Crystal & Space group & Case & Functional & Remark & Result \\
\hline
Au on Ti's site in amorphous Ti42Si8N50 & - & mean over sites & DFT (r2SCAN) & not checked against measurements; a learned potential made the glass; some hops differ from the host atom's; some hops don't start from their lowest state; sites were chosen for an easy hop of the host's atom & binding energy with an adjacent titanium vacancy, positive when binding is favorable 0.16 eV \\
*Ru(C$_{2}$H$_{4}$)Cl(CO)$_{3}$ → *RuCl(CO)$_{3}$ + *C$_{2}$H$_{4}$ on the Al-terminated (100) facet of RuAl & - & - & rev-vdW-DF2 & this method missed its lab check; further bonds break past the saddle & forward activation barrier from the adsorbed reactant 0.72 eV \\
tetragonal (P42/nmc) Hf0.5Zr0.5O2 with Ga on 12.5% of the cation sites and Ta on 12.5% of the cation sites & - & stress-free, one quasi-random Hf12Zr12Ga4Ta4O64 cell & HSE06 on r2SCAN+rVV10 geometries & not checked against measurements & highest occupied state relative to that of the ferroelectric Pca2_1 phase (anion alignment) -0.14 eV; ΔE$_{CBM}$ vs polar Pca21 phase (anion alignment) -0.02 eV \\
elementary step SiH$_{3}$SiH$_{2}$* + * → SiH$_{3}$* + SiH$_{2}$* on Cu(111) & - & - & rev-vdW-DF2 & not checked against measurements & ΔE$_{rxn}$ (species adsorbed separately) 0.03 eV \\
CaNi$_{2}$P$_{2}$ & I4/mmm, No. 139 & r2SCAN-relaxed structure & hybrid DFT (HSE06) & - & specific Sharvin conductance, (001) plane 0.636 ×10¹⁵ S/m²; specific Sharvin conductance, (100) plane 0.580 ×10¹⁵ S/m²; specific Sharvin conductance, (110) plane 0.569 ×10¹⁵ S/m²; specific Sharvin conductance, (101) plane 0.591 ×10¹⁵ S/m²; specific Sharvin conductance, (111) plane 0.573 ×10¹⁵ S/m² \\
a free-standing (100) film of 6 cation layers cut from antipolar orthorhombic (Pbca) HfO2 & - & indexed on a 10.0 × 5.2 × 5.0 Å cell, with 1 NH3 taken up on each face per 26 Å² cell & PBEsol on r2SCAN+rVV10 geometries & not checked against measurements; sensitive to the arrangement of H & absolute difference in E$_{vac}$ between the top and bottom surfaces 0.01 eV \\
adsorbate-free α-Al$_{2}$O$_{3}$(0001) & - & ordered monolayer of the thiol C11H22S (R-SH → RS* + H*, R = undec-10-enyl, H* on a surface anion) & r2SCAN+rVV10 on rev-vdW-DF2 geometries & not checked against measurements; a small difference, which magnifies errors & ΔE$_{rxn}$ per additional molecule for a coverage change from 2.56 to 3.41 nm⁻² (exothermic if negative) -2.0 eV; ΔE$_{rxn}$ per additional molecule for a coverage change from 3.41 to 5.11 nm⁻² (exothermic if negative) -2.2 eV \\
O vacancy whose neighbors include 2 N in place of 2 O, near the interface of a-Al$_{2}$O$_{3}$ on a-InGaZnO$_{4}$ & - & 0.2 Å into the a-InGaZnO$_{4}$ from interface 1 & hybrid DFT (HSE06) & one site in one model; this method missed its lab check & isotropic HFCC (14N) of the atom with the largest spin population, charge state +1 21.5 MHz \\
tetragonal GeO$_{2}$ & - & chlorine at the oxygen position ($\mathrm{Cl_{O}}$), defects of charge +1, no scattering by free electrons or holes, mean over crystal directions & HSE06 (partly with r2SCAN force constants) + T-matrix and Boltzmann transport & the same calculation in r2SCAN missed its lab check on dopants that give free carriers; the defect's scattering is probably a little low; rough, as an atom is too loosely held to be harmonic & defect density threshold for 10% suppression of κ$_{ph}$ at T = 300 K 3.7e+19 cm^-3; defect density threshold for 50% suppression of κ$_{ph}$ at T = 300 K 6.8e+20 cm^-3 \\
wurtzite Al$_{0.67}$Sc$_{0.33}$N doped with Zn on 12.5% of cation sites and charge-compensated by vacancies on 4.17% of the N sites & - & cell relaxed to zero stress, single Al$_{26}$Sc$_{16}$Zn$_{6}$N$_{46}$ SQS, all units switched together via the layered hexagonal phase & DFT (r2SCAN) & - & half of the polarisation reversal 2P_s along the c-axis 88.2 μC/cm2 \\
R3m-structured InGaZnO$_{4}$ with 7.7×10²⁰ Zr atoms per cubic centimeter in place of 6.25% of its Zn atoms & - & crystalline, Ga and Zn in distinct layers, ordered neutral dopants, lattice constants fixed at pristine r2SCAN values, SOC neglected & TASK on r2SCAN geometries & not checked against measurements & center of gravity of the zirconium d level in the conduction band referenced to the valence band maximum 5.25 eV; E$_{min}$ − E$_{VBM}$ for the Zr d level in the conduction band 5.15 eV; highest energy of the Zr d manifold in the CB relative to the VB edge 5.47 eV; filling fraction of the Zr d band within the conduction band 0.0 %; weight on the Zr site of the Zr d level in the CB 62 % \\
clean (010) face of orthorhombic NiSi (Pnma, shortest axis b) & - & C atom (bonded to 3 H and N; one of 2 alike) of intact adsorbed HNMe2, surface concentration Γ = 0.89 nm⁻² & RPBE ΔSCF on r2SCAN+rVV10 geometries & its lab check passed, but had no case like this; the thin slab distorts; the surface is metastable, as it has a lower form & C 1s core-level binding energy (CLBE, Fermi-level reference, aligned to one measured peak) 286.30 eV \\
surface reaction CH$_{3}$NC(CH$_{2}$)NCH$_{3}$(ads) + O(ads) → CH$_{3}$NC(CH$_{2}$)NCH$_{2}$(ads) + OH(ads) on Ru(10-11) & - & - & RPBE//rev-vdW-DF2 & - & activation energy relative to the separately adsorbed reactants 1.37 eV \\
vacancy-compensated Mg-doped Pca2₁ HfO$_{2}$, Mg on 3.12% of cation sites and vacancies on 1.56% of O sites & - & (111)-oriented film at -3% biaxial strain, single Hf$_{31}$MgO$_{63}$ special quasirandom structure & r2SCAN+rVV10 & not checked against measurements & a lattice parameter 5.156 Å; lattice constant b 4.971 Å; lattice constant c 5.007 Å \\
SiOCH-capped RuAl(110) in the CsCl structure, thin cap generated by melt-quench & - & 57×10¹⁴ atoms/cm² in the layer, 2-sample average, 101 Å² lateral cell & r2SCAN + Boltzmann transport & this method missed its lab check on pure metals; a learned potential made the layer & surface diffuseness 1 − p (0 = fully specular) 0.650; resistivity increase due to surface scattering times film thickness, per surface, for thick films, averaged over the direction of current flow 7.09 μΩ cm nm; thickness-normalized surface resistivity contribution, Δρ·t per surface, thick film, [001] current direction 3.29 μΩ cm nm; thickness-normalized surface resistivity contribution, Δρ·t per surface, thick film, [1-10] current direction 10.87 μΩ cm nm \\
OH-terminated amorphous SiO$_{2}$ (4.1 OH nm⁻²) & - & reaction [C11H19O2]* + HfCp(NMe2)3 → NMe2* + [C11H19O2]Hf(C5H5)(NMe2)2* (HfCp(NMe2)3 = (cyclopentadienyl)tris(dimethylamido)hafnium) at a full inhibitor layer of 2,2,6,6-tetramethyl-3,5-heptanedione (enol) (bound by Hthd + OH* → C11H19O2* + H2O; 1.4 per nm²), less one molecule per cell,, 1.45 nm² surface unit cell & rev-vdW-DF2//r2SCAN+rVV10 & not checked against measurements; an unconfirmed saddle; one patch of a glass that a learned potential made; the slab has a lower form & apparent barrier (transition state vs. separated reactants) 2.05 eV; activation barrier from the adsorbed state 2.98 eV \\
a-InGaZnO$_{4}$ & - & O atom (bonded to 1 In, 1 Ga and 1 Zn; 3.18 Å from the defect) at an O vacancy holding one H (charge +1; as H on metal; the missing O was bonded to 2 Ga and 1 Zn; nearest metals Ga at 1.9 Å, Zn at 2.4 Å, Ga at 2.9 Å, Ga at 3.0 Å and In at 3.5 Å) & LAK on r2SCAN geometries & such values missed their lab check; a learned potential made the glass & C_Q(¹⁷O) 5.87 MHz \\
Ti & P63/mmc & interstitial F, under 1 bar each of HF and H2, if no compound forms & PBEsol on rescaled r2SCAN geometries & not checked against measurements; beyond the dilute limit, so only a formal value & log10 of the equilibrium concentration of dissolved F in atoms per host atom at 100 °C 6.1; log10 of the equilibrium concentration of dissolved F in atoms per host atom at 400 °C 1.3; log10 of the equilibrium concentration of dissolved F in atoms per host atom at 800 °C -0.8 \\
bixbyite In$_{2}$O$_{3}$ & Ia-3, No. 206 & gallium at the indium position ($\mathrm{Ga_{In}}$), In position of site symmetry S$_{6}$, charge state 0, defect density 1E20/cm³ & HSE06 (partly with r2SCAN force constants) + T-matrix and Boltzmann transport & the same calculation in r2SCAN missed its lab check & lattice contribution to thermal conductivity at 300 K including boundary scattering with L$_{b}$ = 20 nm 3.72 W/(m·K); lattice contribution to thermal conductivity at 300 K including boundary scattering with L$_{b}$ = 100 nm 6.11 W/(m·K); lattice contribution to thermal conductivity at 300 K including boundary scattering with L$_{b}$ = 1000 nm 10.1 W/(m·K) \\
C2(ads) on IrSi(011) (b < a < c setting) with outermost Si layer & - & - & r2SCAN+rVV10//rev-vdW-DF2 & the same calculation in rev-vdW-DF2 missed its lab check & ΔE$_{form}$ (ref. CH$_{4}$(g) and H$_{2}$(g)) 4.69 eV \\
reaction Ni(CH2CHCH2)(Cp)* → Ni(CH2CHCH2)* + (Cp)* on Ni(111) & - & - & harmonic transition-state theory on RPBE//rev-vdW-DF2 & the saddle is mainly another motion than the bond's breaking; the reactant is unbound in this method, so this means little & log10 of the forward rate constant in s⁻¹ at 200 °C 4.9; log10 of the forward rate constant in s⁻¹ at 300 °C 6.1; log10 of the forward rate constant in s⁻¹ at 400 °C 7.0 \\
D024 TiPd$_{3}$ & - & r2SCAN-relaxed structure & PBEsol + Boltzmann transport with a constant relaxation time & the same calculation in r2SCAN missed its lab check on Hall coefficients for a constant mean free path & low-field Hall coefficient R$_{0}$ for H ∥ a at T = 295 K 29.9 ×10⁻¹⁰ m³/C; ordinary Hall resistivity per unit field ρ$_{H}$/B at 295 K for weak B along c (negative for electron-like conduction) 45.8 ×10⁻¹⁰ m³/C; orientationally averaged weak-field ordinary Hall coefficient at 295 K 35.2 ×10⁻¹⁰ m³/C \\
TiPt$_{8}$ & I4/mmm, No. 139 & single-crystalline, (001) top surface, I ∥ [100], specularity parameter p = 0 at all surfaces & r2SCAN + a Boltzmann size-effect model & not checked against measurements; its bulk resistivity comes from a calculation that missed its lab check & line resistivity at 295 K (5 nm CD, aspect ratio 1) 27.7 μΩ·cm; line resistivity at 295 K (10 nm CD, aspect ratio 1) 20.4 μΩ·cm; line resistivity at 295 K (20 nm CD, aspect ratio 1) 16.6 μΩ·cm \\
4H-SiC & P6$_{3}$mc, No. 186 & interstitial iron atom ($\mathrm{Fe_{i}}$), net magnetization 1 μB (q = -1), 0 μB (q = -2) & HISS & such values missed their lab check & vertical electron photoionization energy of the defect in charge state -2 0.55 eV; E$_{em}$ for hole capture at q = -2 (vertical, if radiative) 3.13 eV \\